First-principles data

## F3InTl [I4/mmm]
r2SCAN+SOC results
volume: 19 Å³ per atom

## K7Pd4RbS4Se4 [P1]
DFT (PBEsol) results
volume: 25 Å³ per atom

## AlMo2W [P42/mmc]
r2SCAN meta-GGA results
volume: 15 Å³ per atom

## CdPb2SSe2 [I4mm]
HSE06 hybrid DFT results
volume: 27 Å³ per atom

## Mg4CuGa [C2/c]
DFT (PBEsol) results
volume: 19 Å³ per atom

## Bi8S2Se3Te [Pm]
r2SCAN+D3(BJ) results
volume: 31 Å³ per atom

## Al2Ga4Pd3Ru3 [C2/m]
r2SCAN meta-GGA results
volume: 14 Å³ per atom

## AuCu2Ni2Zr [Imm2]
EAM (force field) results
volume: 14 Å³ per atom